Simulation summary

- free-standing (011) slab of nonpolar orthorhombic (Pbcn) ZrO₂ with 8 cation layers, indexed on a 5.0 × 5.6 × 5.2 Å cell, bare: r2SCAN+rVV10 (remark: not checked against measurements; the Pbcn crystal isn't quite a minimum; it may have no barrier to the lower form; only metastable; the k-mesh can miss a band edge) electron affinity χ (two-surface average) 1.72 eV
- free-standing Hf₀.₅Zr₀.₅O₂ slab (parent phase: polar orthorhombic Pca21, orientation: (010), cation layers: 6), polar axis c, Hf and Zr in alternate planes, with 3 H2O taken up on each face per 27 Å² cell: one-shot HSE06 on r2SCAN+rVV10 orbitals and geometries (remark: not checked against measurements; some molecules are loosely bound and turn easily; sensitive to the arrangement of H; the k-mesh can miss a band edge) electron affinity Eea of the termination with the higher vacuum energy, using the bulk conduction band edge 1.36 eV, depth of the bulk conduction band minimum below vacuum on the lower-vacuum-level side 1.31 eV